Simulation summary

formula; symmetry; theory; CIE 1976 lightness; CIE 1976 a* coordinate; b*; chroma C*
YbSn3; Pm-3m, no. 221; DFT (r2SCAN); 92; -2; 2; 3
MoAlP; I4mm, no. 107; DFT (r2SCAN); 78; -3; -2; 3
ScHfNi2Sn2; P3m1; DFT (r2SCAN); 75; 3; 4; 5
Ba3Cu3Ga8; Immm; DFT (r2SCAN); 80; 1; -2; 2
Cu8Ga3; C2/m, no. 12; DFT (r2SCAN); 85; 1; 9; 9
RuCuZnAl; Pmmm, no. 47; DFT (r2SCAN); 73; 4; 7; 7
Hf4TaRu5; P4/mmm, no. 123; DFT (r2SCAN); 76; 1; 0.00; 1
ZrGa3; Pm-3m, no. 221; DFT (r2SCAN); 79; 5; -3; 5
LaMn3Ti4O12; Im-3; r2SCAN+U; 50; -1; 3; 3
BaAl3Ge3; Pm-3n, no. 223; DFT (r2SCAN); 74; 0.00; -10; 10
Ni3Al15Ge4; Im-3m; DFT (r2SCAN); 84; 1; 0.00; 1
ordered Hf0.25Zr0.75N; R-3m, no. 166; DFT (r2SCAN); 97; -2; 7; 7
Mg3Pd3Sn; Cmmm; DFT (r2SCAN); 82; 4; 22; 22
Ba5InI4; I4/m; r2SCAN+rVV10; 59; -1; 13; 13
CaLa2Au8; C2/m, no. 12; DFT (r2SCAN); 79; 0.00; 12; 12
LuFe6Ge6; P6/mmm, no. 191; DFT (r2SCAN); 76; -1; 4; 4